Pt2MgCuO6 in Cmmm, orthorhombic was studied in r2SCAN, where its first-order pressure coefficient of the electronic gap equals 5.2 meV/GPa, its calculated band gap volume deformation potential equals -1.07 eV, its calculated V(∂Eg^dir/∂V) equals -1.39 eV, its fractional change in magnetic moment per fractional change in volume equals 0.12 and its K equals 205 GPa.
SnAl2FeO6 in P1, triclinic was studied in r²SCAN+U, where its first-order pressure coefficient of the electronic gap equals 5.0 meV/GPa, its calculated band gap volume deformation potential equals -0.99 eV, its calculated V(∂Eg^dir/∂V) equals -1.05 eV, its fractional change in magnetic moment per fractional change in volume equals 0.02 and its K equals 199 GPa.
KCa2(HPO4)(H2PO4)3·2H2O in P1, triclinic was studied in r2SCAN, where its first-order pressure coefficient of the electronic gap equals 151 meV/GPa, its calculated band gap volume deformation potential equals -6.64 eV, its calculated V(∂Eg^dir/∂V) equals -7.12 eV and its K equals 43.8 GPa.
Lu2Mn2O7 in Fd-3m was studied in r²SCAN+U, where its first-order pressure coefficient of the electronic gap equals 22.4 meV/GPa, its calculated band gap volume deformation potential equals -4.82 eV, its calculated V(∂Eg^dir/∂V) equals -5.33 eV, its fractional change in magnetic moment per fractional change in volume equals 0.60 and its K equals 216 GPa.